{"compound": "carbon at a Σ7 (321)[-111] symmetrical tilt grain boundary in body-centered cubic molybdenum", "system": "1.08 at/nm² of solute", "method": "RPBE", "remark": "the same calculation in r2SCAN missed its lab check", "E_seg at the most stable site (reference: most stable site in bulk Mo, negative = bound) [eV]": -1.62}